| Crystal | Symmetry | Case | Theory | Remark | Result |
|---|---|---|---|---|---|
| 4H-SiC | P63mc | Rh on Si's site, 4H polytype, charge -2, spin 3/2, on the hexagonal site of Si, about C3v symmetry, nucleus: C with 3 Si at 1.82 Å and 1 Rh at 2.07 Å, 2.07 Å from the atom with the most spin, mean of 3 alike | r2SCAN on HSE06 geometries | in a test radical the isotropic part was over 25% off the all-electron value | isotropic HFCC for ¹³C 6.88 MHz; axial component b of the carbon-13 hyperfine tensor (A∥ = a + 2b) 4.51 MHz |
| cubic diamond (C) | - | defect pair of a substitutional Ge dopant and a substitutional N dopant, charge 0, spin 1/2, about Cs symmetry, nucleus: C with 4 C at 1.53 to 1.54 Å, 3.72 Å from the atom with the most spin, mean of 2 alike | DD-PBE0 on HSE06 geometries | - | isotropic HFCC for ¹³C 13.7 MHz; axial component b of the carbon-13 hyperfine tensor (A∥ = a + 2b) 1.23 MHz; Voronoi atomic spin population ρ 0.010 electrons |
| α-quartz SiO2 | P3221 | C on Si's site next to a vacancy of Si, charge -3, spin 1/2, about C1 symmetry, nucleus: C with 3 O at 1.20 to 1.35 Å, part of the defect, 8.78 Å from the atom with the most spin | r2SCAN on HSE06 geometries | HSE06, which gave the structure, may spread the hole too far; in a test radical the isotropic part was over 25% off the all-electron value | isotropic HFCC for ¹³C 0.00 MHz; axial component b of the carbon-13 hyperfine tensor (A∥ = a + 2b) 0.06 MHz |